Computed values

Pb2SrO2Cl2 (C2/m, monoclinic), nanosheet, number of layers: 2 / HSE06 / ionization potential 6.66 eV
Zn2CdSTe2 (11-20) surface (P3m1, trigonal), 6.4 Å thick layer / r2SCAN+SOC / ionization potential 5.59 eV